Calculated properties

Formula	Symmetry	Theory	Remark	log10 of the dissolved p-type dopant concentration in atoms/cm³
BeZnGe2As4	Pc, No. 7	py-sc-fermi, on r2SCAN's energies with HSE06's band edges	or more	20.8